Calculated properties

crystal; functional; remark; result
melt-quenched amorphous Si0.56Mg0.2Y0.16Ti0.08O1.32N0.27; a learned potential; -; "ρ 3.158 g/cm³; number density 77.49 atoms/nm³; mean cationic coordination number 4.652"
melt-quenched amorphous (ZnO)0.57(SnO2)0.25(WO3)0.18; DFT-r2SCAN; a learned potential made the glass; static dielectric constant 13.1
melt-quenched amorphous Ge40Te42Se18 (at.%); r2SCAN with HSE06's shift; "a learned potential made the glass; this method failed a lab check: Tauc gap, between like materials"; calculated Tauc optical gap 0.510 eV
amorphous Al57Y33Zr10 oxynitride with 40% N; r2SCAN with HSE06's shift; a learned potential made the glass; "calculated Tauc optical gap 3.86 eV; index of refraction at 633 nm 2.060"
melt-quenched amorphous Ge29As8Se28S35 (at.%); DFT-r2SCAN; a learned potential made the glass; static dielectric constant 8.88
melt-quenched amorphous (HfO2)0.71(Sc2O3)0.29; DFT-r2SCAN; a learned potential made the glass; static dielectric constant 19.4
amorphous As41Ge18Te41; DFT-r2SCAN; a learned potential made the glass; static dielectric constant 24.7
melt-quenched amorphous (SiO2)0.788(B2O3)0.121(P2O5)0.091; r2SCAN+rVV10; a learned potential made the glass; "ρ 2.192 g/cm³; Young's modulus of elasticity 52.5 GPa; mean cationic coordination number ⟨CN⟩ 3.82; average nearest-neighbor bond length 1.568 Å; ΔEf -2.77 eV/atom"